Simulation summary

compound, symmetry, case, method, result
CaSb2RuO6, R3, "-4.5% uniaxial strain along [0001], other dimensions held", PBEsol+DMFT, largest lasting moment of a d shell in the paramagnet 1.682 μB; largest instantaneous moment of a d shell 2.021 μB
CoRh3Bi4P4, "P1, No. 1", -1% (100) biaxial strain, PBEsol, volume 18.5 Å³ per atom
VCo, P4/nmm, -, MS2, density of states within about 0.2 eV of the Fermi level 0.899 states/eV per atom; mean Fermi velocity 2.615 10⁵ m/s; spin polarisation near the Fermi level -13.79 %; largest spin moment on one atom 1.424 μB
MgCd2HgS4, "I-42m, No. 121", "ε = +1.6% along [100], all other strain components zero", LDA, mean electron mass 0.12 electron masses
HfSn2S3Se3, "R3, No. 146", -, rev-vdW-DF2, volume 24.8 Å³ per atom
Y5Rh2O12, "C2/m, No. 12", pressurized to 16 GPa, HSE06, net moment 0.16 μB per atom
Mg4Sn3, "Immm, No. 71", -, PET-OMat-S (machine-learned potential), lowest optical phonon at the zone centre (negative if imaginary) 20.56 cm⁻¹
RuIn2, P4/mmm, -, PET-MAD-S 1.6 (machine-learned potential), shear modulus (Hill average) 57.16 GPa; Young's modulus (Hill average) 146.1 GPa; Poisson's ratio (Hill average) 0.278; longitudinal speed of sound in a polycrystal 4.648 km/s; transverse speed of sound in a polycrystal 2.579 km/s; elastic Debye temperature 308.5 K